DFT results

Crystal, Space group, Case, Theory, Remark, Result
beta-Si3N4, P63/m, "Si on N's site next to a vacancy of N, on the N site with 3 Si neighbours at a mean 1.73 Å and the N site with 3 Si neighbours at a mean 1.74 Å, net spin 1 μB at charge +3 and 0 μB at charge +2", DD-r2SCAN, "the pair isn't bound at some charges; such barriers missed their lab check, and real ones can be far lower", "classical barrier for hole capture at charge state +2 (configuration-coordinate diagram) 0.00 eV; activation barrier for capture of a hole at charge +2, Marcus model 0.00 eV"
monoclinic hafnium oxide, -, "B interstitial defect, total magnetization (μB): 0 for q = +3, 1 for q = +2, metastable minimum for q = +3", DD-r2SCAN, "one charge is never the lowest (negative U); from an extrapolated curve; such barriers missed their lab check, and real ones can be far lower", "classical electron-capture energy barrier from the crossing of the configuration-coordinate curves, initial charge +3 0.01 eV; ΔEb for e⁻ capture (Marcus), initial charge state +3 0.00 eV"
4H-silicon carbide, -, "Pt interstitial defect, μ_tot(q = -1) = 1 μB, μ_tot(q = -2) = 0 μB", DD-r2SCAN, "such barriers missed their lab check, and real ones can be far lower", "classical electron-capture energy barrier from the crossing of the configuration-coordinate curves, initial charge -1 0.02 eV; ΔEb for e⁻ capture (Marcus), initial charge state -1 0.02 eV"
wurtzite gallium nitride, -, "vacancy–Sc complex (V_Ga–Sc_Ga), μ_tot(q = -1) = 2 μB, μ_tot(q = -2) = 1 μB", HISS, "from an extrapolated curve; such barriers missed their lab check, and real ones can be far lower", "classical electron-capture energy barrier from the crossing of the configuration-coordinate curves, initial charge -1 0.40 eV; classical barrier for hole capture at charge state -2 (configuration-coordinate diagram) 0.96 eV"
IGZO, "P2/m, no. 10", "vacancy–Zn complex (V_O–Zn_Ga), cation-ordered cell, O site with 2 Ga + 2 Zn neighbours and average bond length 1.99 Å, M = 1 μB at charge 0, M = 0 μB at charge -1", HSE06, "one charge is never the lowest (negative U); such barriers missed their lab check, and real ones can be far lower", "classical electron-capture energy barrier from the crossing of the configuration-coordinate curves, initial charge 0 0.20 eV; classical barrier for hole capture at charge state -1 (configuration-coordinate diagram) 0.72 eV"
beta-gallium oxide, -, "Ga-site vacancy, at the Ga site with 4 O neighbors (average distance 1.84 Å), spin moment 2 μB in the +1 charge state and 1 μB in the 0 charge state", r2SCAN, "the same atoms are lower as another defect; one charge is never the lowest (negative U); the spin is unsure; the host also self-traps holes; from an extrapolated curve; such barriers missed their lab check, and real ones can be far lower", "classical barrier for hole capture at charge state 0 (configuration-coordinate diagram) 0.01 eV; activation barrier for capture of a hole at charge 0, Marcus model 0.01 eV"
α-quartz silica, "P3221, no. 154", "O-site vacancy, total magnetization (μB): 1 for q = +1, 0 for q = 0, metastable minimum for q = 0", DD-r2SCAN, "one charge is never the lowest (negative U); such barriers missed their lab check, and real ones can be far lower", "classical electron-capture energy barrier from the crossing of the configuration-coordinate curves, initial charge +1 0.85 eV; ΔEb for e⁻ capture (Marcus), initial charge state +1 0.67 eV"
silicon-I, -, "vacancy–In complex (V_Si–In_Si), μ_tot(q = -1) = 2 μB, μ_tot(q = -2) = 1 μB", HSE06, "it has rearranged away from the named sites; the spin is unsure; such barriers missed their lab check, and real ones can be far lower", "classical electron-capture energy barrier from the crossing of the configuration-coordinate curves, initial charge -1 0.00 eV; ΔEb for e⁻ capture (Marcus), initial charge state -1 0.00 eV"